DFT results

A Ga atom (bonded to 4 O; 2.54 Å from the defect) at interstitial H (charge -1; as a hydroxyl; nearest metals Zn at 2.4 Å, Ga at 2.5 Å, In at 2.6 Å, In at 2.7 Å and Zn at 3.0 Å) in InGaZnO4 (amorphous, quench rate = 3 K/ps) was studied in LAK on r²SCAN geometries (remark: such values missed their lab check; a learned potential made the glass; it may ionize in a larger cell; metals trap two of the electrons, and in HSE06 such forms are almost never as stable as charge +1; includes a lasting rearrangement of the glass), where its NQCC C_Q for Ga-71 equals 20.2 MHz.